Calculated properties

| Compound | Symmetry | Functional | Shear modulus [GPa] | Elastic modulus [GPa] | ν | Calculated density [g/cm^3] | Inverse volume compressibility [GPa] | Universal elastic anisotropy (A_U) | expt. |
|---|---|---|---|---|---|---|---|---|---|
| La2CrO2Se2 | P-1, No. 2 | r²SCAN | 36.2 | 94.0 | 0.30 | 6.12 | 75.7 | 0.76 | - |
| Zr2NiSi3 | Fmmm | r²SCAN | 98.0 | 243 | 0.24 | 5.69 | 152 | 0.12 | - |
| AgBi6S9 | C2/m, No. 12 | r²SCAN+rVV10 | 18.2 | 48.8 | 0.34 | 6.83 | 49.1 | 0.82 | - |
| Ni6CuSb | P-6m2, No. 187 | r²SCAN | 72.4 | 193 | 0.33 | 9.55 | 191 | 0.21 | - |
| Y2TaIr3 | P6_3/mmc, No. 194 | r²SCAN | 72.3 | 192 | 0.33 | 13.8 | 189 | 1.0 | - |
| antimony oxychloride | P2_1/c, No. 14 | r²SCAN | 11.1 | 27.1 | 0.22 | 4.17 | 15.7 | 1.6 | density 4.36 g/cm³ (single crystal, X-ray density from cell, X-ray diffraction) |
| ordered Hf0.5Zr2.5Al | Pbam, No. 55 | r²SCAN | 61.2 | 153 | 0.25 | 6.86 | 104 | 0.61 | - |
| Tl2Ba4Cu2HgO10 | I4/mmm, No. 139 | r²SCAN | 30.6 | 81.1 | 0.32 | 7.47 | 76.1 | 0.92 | - |